ordered CdSe0.5Te0.5 (#8) ((001) plane strained biaxially by -1%) was studied in bond-order (force field), where its volume equals 30.2 Å³ per atom.
Within DFT-PBEsol, Hf3ZrO8 (I-42m) (+3% uniaxial strain along [001]) is found to have an energy relative to the unstrained cell of 8.487 meV/atom and a uniaxial stress, positive in tension of 8.203 GPa.
Within r²SCAN+rVV10, WSnS3Te (#156) (remark: doubtful: it includes the strain energy of another functional's geometry) is found to have a formation energy of -0.33 eV per atom.
Sn2C3Si3 (#8) (+2.25% [001] uniaxial strain) was studied in WC, where its density of states within about 0.2 eV of the Fermi level equals 0.169 states/eV per atom.
Within DFT-PBEsol, InAlO3 (indium aluminum oxide) (#146) (remark: doubtful) is found to have a hole mass (harmonic mean over directions) of 2.696 m_e.
Within AM05, KCdSb (potassium cadmium antimonide) (#129) (-1.5% [110] uniaxial strain) is found to have a calculated band gap of 0.00 eV.
CdSiN2 (#160) was studied in DFT-PBEsol, where its calculated band gap equals 0.00 eV.
BaPbHf2O6 (barium lead hafnium oxide) (#6) was studied in DFT-PBEsol, where its calculated band gap equals 3.66 eV.